Within r2SCAN, BaPbSn (space group P3m1) is found to have a Debye velocity vD of 1.76 km s⁻¹, a highest acoustic velocity v_max over all propagation directions of 3.55 km s⁻¹, a minimum sound velocity over all directions of 1.22 km s⁻¹, an acoustic impedance Z (polycrystal) of 20.2 MRayl and a minimum lattice thermal conductivity at 300 K (Cahill model) of 0.31 W/(m K).

Within HSE06, delafossite CuScO₂ (space group R3̄m, rhombohedral) is found to have a magnetic moment per atom of 0.0 μB/atom.

CeThRh₂Sb₂ (space group P4̄m2, tetragonal) was studied in HSE06, where its calculated smallest direct band-gap energy Eg,dir equals 1.02 eV.

ordered GaSe₀.₂₅S₀.₇₅ (space group R3m, rhombohedral) was studied in r2SCAN with spin-orbit coupling, where its valence-band-edge spin splitting calculated with r²SCAN equals 0.000 meV, its Rashba spin-orbit coupling strength at the top of the valence band in r2SCAN equals 0.01 eV Å, its CBM spin splitting (r2SCAN) equals 0.000 meV, its αR (CBM, r2SCAN) equals 0.04 eV Å and its valley splitting at the valence band maximum (r2SCAN) equals 0.000 meV.

Ti₄ZnInC₂ (space group P6̄m2, hexagonal) was studied in r2SCAN, where its magnetic moment per atom equals 0.0 μB/atom.

InTe (space group P63/mmc) (gap: HSE06, wavelength: 589, thickness: 500) was studied in r2SCAN with spin-orbit coupling, by independent particles and with the shift to HSE06's gap, where its variation of the optical absorption onset with polarisation (SOC included) equals 0.72 eV, its maximum theoretical photovoltaic efficiency of a 500 nm thick absorber layer including spin-orbit coupling equals 20.7 % and its high-frequency dielectric constant in the independent-particle approximation with spin-orbit coupling equals 9.27.

Within PBE, TiMo (space group Fd3̄m, cubic) is found to have a formation energy per atom of -0.1 eV atom⁻¹.

VFeP (space group F4̄3m, cubic) was studied in HSE06, where its calculated smallest direct band-gap energy Eg,dir equals 2.33 eV.

Within r2SCAN+rVV10, Sr2Y5As5 (space group I4/mmm) is found to have a volume per atom of 29 Å^3/atom.

Within r2SCAN, BaCaLu2F10 (space group I4/mmm) (remark: without LO-TO splitting) is found to have a highest Γ-point phonon frequency of 502 cm^-1.

Within r2SCAN, NaLiZnO₂ (space group C2/m, monoclinic) is found to have an electron effective mass of 0.41 m₀.

SbICl2 (space group Immm) was studied in optB88-vdW, where its formation energy per atom equals -0.7 eV atom⁻¹.